DFT-r2SCAN predicts that AgAuZn$_3$ in No. 63 has a reflectivity for light of wavelength 450 nm of 73 %, a reflectivity for light of wavelength 550 nm of 72 %, a reflectivity for light of wavelength 633 nm of 73 % and a reflectivity for light of wavelength 650 nm of 74 %. r²SCAN+rVV10 gives TaWSe$_4$ in No. 187 a reflectivity for light of wavelength 450 nm of 42 %, a reflectivity for light of wavelength 550 nm of 33 %, a reflectivity for light of wavelength 633 nm of 31 % and a reflectivity for light of wavelength 650 nm of 31 %. DFT-r2SCAN predicts that Ti$_3$MnRh$_2$Al$_3$ in No. 189 has a reflectivity for light of wavelength 450 nm of 52 %, a reflectivity for light of wavelength 550 nm of 58 %, a reflectivity for light of wavelength 633 nm of 56 % and a reflectivity for light of wavelength 650 nm of 55 %. DFT-r2SCAN gives Ag$_2$In in No. 139 a reflectivity for light of wavelength 450 nm of 68 %, a reflectivity for light of wavelength 550 nm of 68 %, a reflectivity for light of wavelength 633 nm of 70 % and a reflectivity for light of wavelength 650 nm of 71 %. r²SCAN+rVV10 predicts that Fr2EuAgBr6 in Fm-3m has a reflectivity for light of wavelength 450 nm of 9 %, a reflectivity for light of wavelength 550 nm of 8 %, a reflectivity for light of wavelength 633 nm of 8 % and a reflectivity for light of wavelength 650 nm of 7 %. DFT-r2SCAN predicts that BaZn$_2$F$_7$ in No. 65 has a reflectivity for light of wavelength 450 nm of 3 %, a reflectivity for light of wavelength 550 nm of 3 %, a reflectivity for light of wavelength 633 nm of 4 % and a reflectivity for light of wavelength 650 nm of 5 %. DFT-r2SCAN predicts that TiRh$_3$ in No. 194 has a reflectivity for light of wavelength 450 nm of 70 %, a reflectivity for light of wavelength 550 nm of 67 %, a reflectivity for light of wavelength 633 nm of 60 % and a reflectivity for light of wavelength 650 nm of 60 %. r²SCAN+rVV10 gives Ba$_2$Pd$_3$SnSb$_4$ in No. 115 a reflectivity for light of wavelength 450 nm of 43 %, a reflectivity for light of wavelength 550 nm of 45 %, a reflectivity for light of wavelength 633 nm of 48 % and a reflectivity for light of wavelength 650 nm of 48 %.